Formula; Space group; Theory; DOS at the Fermi level [per eV per atom]
Y2Ni8P; Amm2; r2SCAN; 0.68
Sc4NiGa12; Im-3m; r2SCAN; 0.23
RhPtIn; P63/mmc; r2SCAN; 0.65
La3NiPt2ZnSn2; Amm2; r2SCAN; 0.64
Mn3BrCl7; P3m1; r2SCAN+U+rVV10; 0.66
LaMgSnBi; Pmmm; r2SCAN+rVV10; 0.53
Sr5AuZn2; I4/mcm; r2SCAN; 0.78
Ce2AmBi3; P-3m1; r2SCAN+rVV10; 1.27